DFT results

| Compound | Space group | System | Theory | Remark | Energy relative to the ordered P3m1 structure [meV/atom] |
|---|---|---|---|---|---|
| ordered InSe0.75S0.25 | P-3m1, no. 164 | P-3m1 order with 0% unlike pairs | DFT-r2SCAN | doubtful: it includes the strain energy of another functional's geometry | -0.232 |
| ordered WS1.5Se0.5 | P-3m1, no. 164 | - | DFT-PBEsol | doubtful: it includes the strain energy of another functional's geometry | 0.927 |
| ordered Al0.5Ga0.5As | P1, no. 1 | - | PET-MAD-S 1.6 (machine-learned potential) | - | 1.080 |
| ordered SnS0.5Se1.5 | P-3m1, no. 164 | P-3m1 order with 25% unlike pairs | PET-MAD-S 1.6+D3(BJ) (machine-learned potential) | - | 0.529 |